Simulation summary

DFT (PBEsol) predicts that Ni₃Fe₅ (space group Cmm2) (at p = 12 GPa) has a mean atomic volume of 10.3 A^3/atom.

DFT (r2SCAN) predicts that TaVC (space group P3m1) has a mean atomic volume of 12.4 A^3/atom.

r2SCAN+rVV10 gives GaB₂N₂P (space group Amm2) a mean atomic volume of 13.1 A^3/atom.

DFT (PBEsol) gives InCuO (space group Cmme) (remark: doubtful) a mean atomic volume of 17.0 A^3/atom.